| formula | case | functional | remark | result |
|---|---|---|---|---|
| isolated system of one neutral argon atom and one neutral calcium atom | lowest electronic state found, classical scattering by the repulsive part of the potential, by centre-of-mass energy | scalar-relativistic MP2 | not checked against measurements | diffusion cross-section Q⁽¹⁾ at E = 100 eV 3.76 Å²; diffusion cross-section Q⁽¹⁾ at E = 300 eV 2.06 Å²; diffusion cross-section Q⁽¹⁾ at E = 1000 eV 0.933 Å²; diffusion cross-section Q⁽¹⁾ at E = 3000 eV 0.405 Å² |
| an isolated pair of neutral Al and Sb atoms | lowest electronic state found, classical scattering by the repulsive part of the potential, by centre-of-mass energy | scalar-relativistic MP2 | not checked against measurements | diffusion cross-section Q⁽¹⁾ at E = 100 eV 3.86 Å²; diffusion cross-section Q⁽¹⁾ at E = 300 eV 2.33 Å²; diffusion cross-section Q⁽¹⁾ at E = 1000 eV 1.20 Å² |
| an isolated pair of neutral Mg and Zn atoms | lowest electronic state found, classical scattering by the repulsive part of the potential, by centre-of-mass energy | scalar-relativistic r2SCAN | not checked against measurements | diffusion cross-section Q⁽¹⁾ at E = 100 eV 2.89 Å²; diffusion cross-section Q⁽¹⁾ at E = 300 eV 1.71 Å²; diffusion cross-section Q⁽¹⁾ at E = 1000 eV 0.821 Å²; diffusion cross-section Q⁽¹⁾ at E = 3000 eV 0.376 Å² |
| S–S pair (neutral atoms, isolated) | lowest electronic state found, classical scattering by the repulsive part of the potential, by centre-of-mass energy | scalar-relativistic LDA | not checked against measurements | diffusion cross-section Q⁽¹⁾ at E = 100 eV 3.13 Å²; diffusion cross-section Q⁽¹⁾ at E = 300 eV 1.74 Å²; diffusion cross-section Q⁽¹⁾ at E = 1000 eV 0.768 Å²; diffusion cross-section Q⁽¹⁾ at E = 3000 eV 0.326 Å² |
| isolated system of one neutral xenon atom and one neutral lead atom | lowest electronic state found, classical scattering by the repulsive part of the potential, by centre-of-mass energy | scalar-relativistic MP2 | not checked against measurements | diffusion cross-section Q⁽¹⁾ at E = 100 eV 6.50 Å²; diffusion cross-section Q⁽¹⁾ at E = 300 eV 4.15 Å²; diffusion cross-section Q⁽¹⁾ at E = 1000 eV 2.40 Å²; diffusion cross-section Q⁽¹⁾ at E = 3000 eV 1.33 Å² |
| isolated system of one neutral copper atom and one neutral strontium atom | lowest electronic state found, classical scattering by the repulsive part of the potential, by centre-of-mass energy | scalar-relativistic r2SCAN | not checked against measurements | diffusion cross-section Q⁽¹⁾ at E = 100 eV 3.84 Å²; diffusion cross-section Q⁽¹⁾ at E = 300 eV 2.41 Å²; diffusion cross-section Q⁽¹⁾ at E = 1000 eV 1.37 Å²; diffusion cross-section Q⁽¹⁾ at E = 3000 eV 0.716 Å² |
| an isolated pair of neutral Ti and Au atoms | lowest electronic state found, classical scattering by the repulsive part of the potential, by centre-of-mass energy | scalar-relativistic CCSD(T) | not checked against measurements | diffusion cross-section Q⁽¹⁾ at E = 100 eV 4.36 Å² |
| isolated system of one neutral barium atom and one neutral rhenium atom | lowest electronic state found, classical scattering by the repulsive part of the potential, by centre-of-mass energy | scalar-relativistic ωB97M-V | not checked against measurements | diffusion cross-section Q⁽¹⁾ at E = 100 eV 5.68 Å²; diffusion cross-section Q⁽¹⁾ at E = 300 eV 3.78 Å²; diffusion cross-section Q⁽¹⁾ at E = 1000 eV 2.20 Å²; diffusion cross-section Q⁽¹⁾ at E = 3000 eV 1.24 Å² |
| an isolated pair of neutral Co and Lu atoms | lowest electronic state found, classical scattering by the repulsive part of the potential, by centre-of-mass energy | scalar-relativistic CCSD(T) | not checked against measurements; less sure, as one determinant describes the pair poorly | diffusion cross-section Q⁽¹⁾ at E = 100 eV 3.82 Å²; diffusion cross-section Q⁽¹⁾ at E = 300 eV 2.54 Å² |
| isolated system of one neutral oxygen atom and one neutral germanium atom | lowest electronic state found, classical scattering by the repulsive part of the potential, by centre-of-mass energy | scalar-relativistic PBE0 | not checked against measurements | diffusion cross-section Q⁽¹⁾ at E = 100 eV 2.41 Å²; diffusion cross-section Q⁽¹⁾ at E = 300 eV 1.40 Å²; diffusion cross-section Q⁽¹⁾ at E = 1000 eV 0.657 Å²; diffusion cross-section Q⁽¹⁾ at E = 3000 eV 0.296 Å² |
| isolated system of one neutral cadmium atom and one neutral bismuth atom | lowest electronic state found, classical scattering by the repulsive part of the potential, by centre-of-mass energy | scalar-relativistic LDA | not checked against measurements | diffusion cross-section Q⁽¹⁾ at E = 100 eV 5.83 Å²; diffusion cross-section Q⁽¹⁾ at E = 300 eV 3.88 Å²; diffusion cross-section Q⁽¹⁾ at E = 1000 eV 2.25 Å²; diffusion cross-section Q⁽¹⁾ at E = 3000 eV 1.26 Å² |
| an isolated pair of neutral F and Ba atoms | lowest electronic state found, classical scattering by the repulsive part of the potential, by centre-of-mass energy | scalar-relativistic LDA | not checked against measurements | diffusion cross-section Q⁽¹⁾ at E = 100 eV 3.17 Å²; diffusion cross-section Q⁽¹⁾ at E = 300 eV 2.00 Å²; diffusion cross-section Q⁽¹⁾ at E = 1000 eV 0.996 Å²; diffusion cross-section Q⁽¹⁾ at E = 3000 eV 0.463 Å² |
| isolated system of one neutral beryllium atom and one neutral sulfur atom | lowest electronic state found, classical scattering by the repulsive part of the potential, by centre-of-mass energy | scalar-relativistic r2SCAN | not checked against measurements | diffusion cross-section Q⁽¹⁾ at E = 100 eV 1.67 Å²; diffusion cross-section Q⁽¹⁾ at E = 300 eV 0.791 Å²; diffusion cross-section Q⁽¹⁾ at E = 1000 eV 0.311 Å²; diffusion cross-section Q⁽¹⁾ at E = 3000 eV 0.104 Å² |
| an isolated pair of neutral Pd and Pb atoms | lowest electronic state found, classical scattering by the repulsive part of the potential, by centre-of-mass energy | scalar-relativistic ωB97M-V | not checked against measurements | diffusion cross-section Q⁽¹⁾ at E = 100 eV 5.77 Å²; diffusion cross-section Q⁽¹⁾ at E = 300 eV 3.79 Å²; diffusion cross-section Q⁽¹⁾ at E = 1000 eV 2.18 Å²; diffusion cross-section Q⁽¹⁾ at E = 3000 eV 1.22 Å² |
| isolated system of one neutral calcium atom and one neutral tantalum atom | lowest electronic state found, classical scattering by the repulsive part of the potential, by centre-of-mass energy | scalar-relativistic LDA | not checked against measurements | diffusion cross-section Q⁽¹⁾ at E = 100 eV 4.17 Å²; diffusion cross-section Q⁽¹⁾ at E = 300 eV 2.61 Å²; diffusion cross-section Q⁽¹⁾ at E = 1000 eV 1.43 Å²; diffusion cross-section Q⁽¹⁾ at E = 3000 eV 0.752 Å² |
| isolated system of one neutral sodium atom and one neutral arsenic atom | lowest electronic state found, classical scattering by the repulsive part of the potential, by centre-of-mass energy | scalar-relativistic Hartree-Fock | not checked against measurements | diffusion cross-section Q⁽¹⁾ at E = 100 eV 2.94 Å²; diffusion cross-section Q⁽¹⁾ at E = 300 eV 1.73 Å²; diffusion cross-section Q⁽¹⁾ at E = 1000 eV 0.840 Å²; diffusion cross-section Q⁽¹⁾ at E = 3000 eV 0.381 Å² |
| isolated system of one neutral osmium atom and one neutral gold atom | lowest electronic state found, classical scattering by the repulsive part of the potential, by centre-of-mass energy | scalar-relativistic r2SCAN | not checked against measurements | diffusion cross-section Q⁽¹⁾ at E = 100 eV 5.55 Å²; diffusion cross-section Q⁽¹⁾ at E = 300 eV 3.73 Å²; diffusion cross-section Q⁽¹⁾ at E = 1000 eV 2.26 Å²; diffusion cross-section Q⁽¹⁾ at E = 3000 eV 1.33 Å² |
| isolated system of one neutral xenon atom and one neutral tantalum atom | lowest electronic state found, classical scattering by the repulsive part of the potential, by centre-of-mass energy | scalar-relativistic MP2 | not checked against measurements | diffusion cross-section Q⁽¹⁾ at E = 100 eV 5.97 Å²; diffusion cross-section Q⁽¹⁾ at E = 300 eV 3.78 Å²; diffusion cross-section Q⁽¹⁾ at E = 1000 eV 2.13 Å² |
| an isolated pair of neutral Cl and Te atoms | lowest electronic state found, classical scattering by the repulsive part of the potential, by centre-of-mass energy | scalar-relativistic Hartree-Fock | not checked against measurements | diffusion cross-section Q⁽¹⁾ at E = 100 eV 4.68 Å²; diffusion cross-section Q⁽¹⁾ at E = 300 eV 2.76 Å²; diffusion cross-section Q⁽¹⁾ at E = 1000 eV 1.39 Å²; diffusion cross-section Q⁽¹⁾ at E = 3000 eV 0.670 Å² |
| isolated system of one neutral lithium atom and one neutral calcium atom | lowest electronic state found, classical scattering by the repulsive part of the potential, by centre-of-mass energy | scalar-relativistic MP2 | not checked against measurements | diffusion cross-section Q⁽¹⁾ at E = 100 eV 1.75 Å²; diffusion cross-section Q⁽¹⁾ at E = 300 eV 0.766 Å²; diffusion cross-section Q⁽¹⁾ at E = 1000 eV 0.289 Å²; diffusion cross-section Q⁽¹⁾ at E = 3000 eV 0.0962 Å² |
| isolated system of one neutral cesium atom and one neutral gold atom | lowest electronic state found, classical scattering by the repulsive part of the potential, by centre-of-mass energy | scalar-relativistic r2SCAN | not checked against measurements | diffusion cross-section Q⁽¹⁾ at E = 100 eV 5.88 Å²; diffusion cross-section Q⁽¹⁾ at E = 300 eV 3.92 Å²; diffusion cross-section Q⁽¹⁾ at E = 1000 eV 2.31 Å²; diffusion cross-section Q⁽¹⁾ at E = 3000 eV 1.29 Å² |
| isolated system of one neutral scandium atom and one neutral chromium atom | lowest electronic state found, classical scattering by the repulsive part of the potential, by centre-of-mass energy | scalar-relativistic r2SCAN | not checked against measurements | diffusion cross-section Q⁽¹⁾ at E = 100 eV 2.98 Å²; diffusion cross-section Q⁽¹⁾ at E = 300 eV 1.81 Å²; diffusion cross-section Q⁽¹⁾ at E = 1000 eV 0.973 Å²; diffusion cross-section Q⁽¹⁾ at E = 3000 eV 0.467 Å² |
| isolated system of one neutral helium atom and one neutral boron atom | lowest electronic state found, classical scattering by the repulsive part of the potential, by centre-of-mass energy | scalar-relativistic ωB97M-V | not checked against measurements | diffusion cross-section Q⁽¹⁾ at E = 100 eV 0.571 Å²; diffusion cross-section Q⁽¹⁾ at E = 300 eV 0.222 Å²; diffusion cross-section Q⁽¹⁾ at E = 1000 eV 0.0548 Å² |
| isolated system of one neutral lithium atom and one neutral xenon atom | lowest electronic state found, classical scattering by the repulsive part of the potential, by centre-of-mass energy | scalar-relativistic ωB97M-V | not checked against measurements | diffusion cross-section Q⁽¹⁾ at E = 100 eV 2.52 Å²; diffusion cross-section Q⁽¹⁾ at E = 300 eV 1.27 Å²; diffusion cross-section Q⁽¹⁾ at E = 1000 eV 0.522 Å²; diffusion cross-section Q⁽¹⁾ at E = 3000 eV 0.206 Å² |
| isolated system of one neutral lanthanum atom and one neutral gold atom | lowest electronic state found, classical scattering by the repulsive part of the potential, by centre-of-mass energy | scalar-relativistic PBE0 | not checked against measurements | diffusion cross-section Q⁽¹⁾ at E = 100 eV 5.68 Å²; diffusion cross-section Q⁽¹⁾ at E = 300 eV 3.82 Å²; diffusion cross-section Q⁽¹⁾ at E = 1000 eV 2.28 Å²; diffusion cross-section Q⁽¹⁾ at E = 3000 eV 1.29 Å² |
| isolated system of one neutral zinc atom and one neutral iodine atom | lowest electronic state found, classical scattering by the repulsive part of the potential, by centre-of-mass energy | scalar-relativistic MP2 | not checked against measurements | diffusion cross-section Q⁽¹⁾ at E = 100 eV 4.49 Å²; diffusion cross-section Q⁽¹⁾ at E = 300 eV 2.88 Å² |
| isolated system of one neutral helium atom and one neutral vanadium atom | lowest electronic state found, classical scattering by the repulsive part of the potential, by centre-of-mass energy | scalar-relativistic MP2 | not checked against measurements | diffusion cross-section Q⁽¹⁾ at E = 100 eV 1.23 Å²; diffusion cross-section Q⁽¹⁾ at E = 300 eV 0.570 Å²; diffusion cross-section Q⁽¹⁾ at E = 1000 eV 0.217 Å²; diffusion cross-section Q⁽¹⁾ at E = 3000 eV 0.0698 Å² |
| an isolated pair of neutral Se and Au atoms | lowest electronic state found, classical scattering by the repulsive part of the potential, by centre-of-mass energy | scalar-relativistic Hartree-Fock | not checked against measurements | diffusion cross-section Q⁽¹⁾ at E = 100 eV 4.90 Å²; diffusion cross-section Q⁽¹⁾ at E = 300 eV 3.22 Å²; diffusion cross-section Q⁽¹⁾ at E = 1000 eV 1.84 Å²; diffusion cross-section Q⁽¹⁾ at E = 3000 eV 1.01 Å² |
| isolated system of one neutral helium atom and one neutral sulfur atom | lowest electronic state found, classical scattering by the repulsive part of the potential, by centre-of-mass energy | scalar-relativistic CCSD(T) | not checked against measurements | diffusion cross-section Q⁽¹⁾ at E = 100 eV 1.08 Å²; diffusion cross-section Q⁽¹⁾ at E = 300 eV 0.519 Å²; diffusion cross-section Q⁽¹⁾ at E = 1000 eV 0.166 Å²; diffusion cross-section Q⁽¹⁾ at E = 3000 eV 0.0478 Å² |
| isolated system of one neutral arsenic atom and one neutral selenium atom | lowest electronic state found, classical scattering by the repulsive part of the potential, by centre-of-mass energy | scalar-relativistic ωB97M-V | not checked against measurements | diffusion cross-section Q⁽¹⁾ at E = 100 eV 4.07 Å²; diffusion cross-section Q⁽¹⁾ at E = 300 eV 2.50 Å²; diffusion cross-section Q⁽¹⁾ at E = 1000 eV 1.39 Å²; diffusion cross-section Q⁽¹⁾ at E = 3000 eV 0.723 Å² |
| an isolated pair of neutral Cl and Cu atoms | lowest electronic state found, classical scattering by the repulsive part of the potential, by centre-of-mass energy | scalar-relativistic MP2 | not checked against measurements | diffusion cross-section Q⁽¹⁾ at E = 100 eV 2.97 Å²; diffusion cross-section Q⁽¹⁾ at E = 300 eV 1.80 Å²; diffusion cross-section Q⁽¹⁾ at E = 1000 eV 0.964 Å²; diffusion cross-section Q⁽¹⁾ at E = 3000 eV 0.459 Å² |
| isolated system of one neutral tin atom and one neutral bismuth atom | lowest electronic state found, classical scattering by the repulsive part of the potential, by centre-of-mass energy | scalar-relativistic PBE0 | not checked against measurements | diffusion cross-section Q⁽¹⁾ at E = 100 eV 5.98 Å²; diffusion cross-section Q⁽¹⁾ at E = 300 eV 3.97 Å²; diffusion cross-section Q⁽¹⁾ at E = 1000 eV 2.32 Å²; diffusion cross-section Q⁽¹⁾ at E = 3000 eV 1.30 Å² |